DFT results

- InAl3AsSb3 (space group R3m): r2SCAN meta-GGA lowest optical phonon at the zone centre (negative if imaginary) 39.86 cm⁻¹
- Ba6InGaO10 (space group I-42m, No. 121), biaxially strained by +1.5% in the (001) plane: OFR2 theoretical band gap 0.00 eV
- MgSnSe2 (space group R-3m, No. 166): WC theoretical band gap 0.31 eV
- Sc3InB4 (space group Pmmm, No. 47): OFR2 formation energy -0.72 eV per atom